Calculated properties

- Rb7O2I3 (Cmmm): r2SCAN+rVV10 occupation n_4p per Rb atom 6.0, VBM-referenced center of mass of the occupied Rb 4p partial DOS -11.88 eV, occupation n_2p per O atom 5.4, VBM-referenced center of mass of the occupied O 2p partial DOS -0.60 eV, occupation n_5p per I atom 5.7, VBM-referenced center of mass of the occupied I 5p partial DOS -3.81 eV
- Mn5Fe3 (Cmmm): r²SCAN occupation n_3d per Mn atom 5.7, centroid of the occupied Mn 3d PDOS (E_F = 0) -3.17 eV, occupation n_3d per Fe atom 6.8, centroid of the occupied Fe 3d PDOS (E_F = 0) -2.35 eV
- orthorhombic Pa2Sn2Se7 (protactinium tin selenide) (Imm2, no. 44): r2SCAN+rVV10 occupation n_4p per Se atom 4.3, VBM-referenced center of mass of the occupied Se 4p partial DOS -2.76 eV
- RaZr(AsO4)2 (C2/m): r²SCAN occupation n_2p per O atom 5.0, VBM-referenced center of mass of the occupied O 2p partial DOS -1.94 eV
- Ni2In2Ga (Immm): r²SCAN occupation n_4s per Ga atom 1.2, centroid of the occupied Ga 4s PDOS (E_F = 0) -6.61 eV, occupation n_4p per Ga atom 2.2, centroid of the occupied Ga 4p PDOS (E_F = 0) -4.42 eV
- CaPt2Al2 (I4/mmm): r²SCAN occupation n_5d per Pt atom 9.2, centroid of the occupied Pt 5d PDOS (E_F = 0) -3.93 eV, occupation n_3p per Al atom 2.2, centroid of the occupied Al 3p PDOS (E_F = 0) -4.05 eV
- tetragonal SrPt2ZnIn intermetallic (I-4m2, no. 119): r²SCAN occupation n_5d per Pt atom 9.3, centroid of the occupied Pt 5d PDOS (E_F = 0) -3.15 eV, occupation n_3d per Zn atom 10, centroid of the occupied Zn 3d PDOS (E_F = 0) -7.31 eV, occupation n_5s per In atom 1.4, centroid of the occupied In 5s PDOS (E_F = 0) -5.96 eV
- tetragonal U2SnN2 (uranium tin nitride) (I4/mmm, no. 139): r²SCAN occupation n_6d per U atom 2.0, centroid of the occupied U 6d PDOS (E_F = 0) -4.00 eV, occupation n_5f per U atom 2.8, centroid of the occupied U 5f PDOS (E_F = 0) -1.38 eV, occupation n_5s per Sn atom 1.4, centroid of the occupied Sn 5s PDOS (E_F = 0) -7.06 eV
- rhombohedral Ba2Mg16Al intermetallic (R3m, no. 160): r²SCAN occupation n_5p per Ba atom 6.0, centroid of the occupied Ba 5p PDOS (E_F = 0) -13.72 eV, occupation n_3p per Al atom 3.6, centroid of the occupied Al 3p PDOS (E_F = 0) -1.99 eV
- monoclinic CsBiSnS3 (cesium bismuth tin sulfide) (P21/m, no. 11): r2SCAN+rVV10 occupation n_5p per Cs atom 6.0, VBM-referenced center of mass of the occupied Cs 5p partial DOS -8.89 eV, occupation n_6s per Bi atom 2.0, VBM-referenced center of mass of the occupied Bi 6s partial DOS -10.26 eV, occupation n_6p per Bi atom 2.1, occupation n_5s per Sn atom 1.6
- hexagonal Hf3NiRhPdAl3 (P-6, no. 174): r²SCAN occupation n_4d per Pd atom 9.1, centroid of the occupied Pd 4d PDOS (E_F = 0) -4.13 eV, occupation n_3p per Al atom 2.4, centroid of the occupied Al 3p PDOS (E_F = 0) -3.07 eV
- KNpS3 (Pm-3m): r2SCAN+rVV10 occupation n_3p per K atom 6.0, centroid of the occupied K 3p PDOS (E_F = 0) -13.51 eV, occupation n_6d per Np atom 2.7, occupation n_5f per Np atom 3.9, centroid of the occupied Np 5f PDOS (E_F = 0) -1.52 eV, occupation n_3p per S atom 4.4
- Ni2SnGe (P-6m2): r²SCAN occupation n_4s per Ge atom 1.6, centroid of the occupied Ge 4s PDOS (E_F = 0) -8.65 eV, occupation n_4p per Ge atom 2.9, centroid of the occupied Ge 4p PDOS (E_F = 0) -3.46 eV
- orthorhombic Mg3Cu intermetallic (Pnma, no. 62): r²SCAN occupation n_3d per Cu atom 9.9, centroid of the occupied Cu 3d PDOS (E_F = 0) -3.30 eV
- orthorhombic Ta2Si (tantalum silicide) (Pnma, no. 62): r²SCAN occupation n_5d per Ta atom 4.1, centroid of the occupied Ta 5d PDOS (E_F = 0) -2.74 eV, occupation n_3p per Si atom 2.9, centroid of the occupied Si 3p PDOS (E_F = 0) -4.11 eV
- PdPt3Zn (P21/m): r²SCAN occupation n_4d per Pd atom 9.3, centroid of the occupied Pd 4d PDOS (E_F = 0) -2.78 eV, occupation n_5d per Pt atom 9.1, centroid of the occupied Pt 5d PDOS (E_F = 0) -3.12 eV, occupation n_3d per Zn atom 10, centroid of the occupied Zn 3d PDOS (E_F = 0) -7.18 eV